First-principles data

Calculations on an O atom (bonded to 1 In, 1 Ga and 1 Zn; 3.99 Å from the defect) at interstitial H (charge +1; as a hydroxyl; nearest metals In at 2.6 Å, Ga at 2.7 Å, Zn at 2.7 Å, Zn at 2.8 Å and Ga at 3.0 Å) in amorphous InGaZnO4 with HSE06 on r²SCAN geometries (remark: such values missed their lab check; a learned potential made the glass) yield a quadrupole coupling C_Q of ¹⁷O of 2.43 MHz.